| Compound | Space group | Theory | Remark | ΔEf [eV/atom] |
|---|---|---|---|---|
| Al4InAs3P2 | Imm2, orthorhombic | r2SCAN meta-GGA | - | -0.61 |
| BeMg3Se4 | P-43m, cubic | PET-OMAD-S (machine-learned potential) | - | -1.07 |
| InAl5P3Sb3 | P3m1 | PBEsol+D3(BJ) | doubtful: it includes the strain energy of another functional's geometry | -0.14 |
| AuZn2Ga | P4/mmm | vdW-DF3-opt1 | - | -0.10 |
| V3N2 | R-3c, rhombohedral | HSE06 hybrid DFT | - | -1.12 |
| Sn3TiSe8 | P2/m, monoclinic | rVV10 | - | -0.47 |
| In4N2PAs | P3m1, trigonal | MS1 | - | 0.13 |
| Cd2SeTe | Pmmn, orthorhombic | r2SCAN meta-GGA | - | -0.49 |
| AlIn2Zr3 | P4/mmm, tetragonal | DFT (PBEsol) | - | -0.41 |
| Mg3ZnSe4 | P-43m | AM05 | - | -1.05 |
| SnTlCl3 | R-3, rhombohedral | DFT-LDA | - | -1.11 |
| SiGe4C | Cm | DFT (PBEsol) | - | 0.30 |